Computed values

Within GGA-PBEsol, Ag₃Cu₃Sn₂ (Amm2) (-0.8% (001) biaxial strain) is found to have a theoretical band gap E_g of 0.00 eV. A 2D sheet of Hf₃TaS₆Se₂ (strained +3% along both in-plane axes) was studied in GGA-PBEsol, where its work function Φ equals 5.22 eV.